First-principles data

compound  case  functional  remark  shortest Ru–Ru bond [angstrom]  longest Ru–Ru bond length [angstrom]  interatomic distance of the Ru-C bond (substrate to adsorbate) [angstrom]
O(2×2)/Ru(0001) surface with hcp-site O at 1/4 ML coverage  surface Ru atom (bonded to 9 Ru, and to C of the adsorbate; 1.1 Å below the adsorbate-free surface's top heavy atom) beside the adsorbed product of the step Ru(dmbd)(CO)3 → Ru(dmbd)(CO)2* + CO* (dmbd = 2,3-dimethylbutadiene), coverage 0.99 per nm²  r2SCAN+rVV10  the product may have lower forms  2.66  2.71  1.88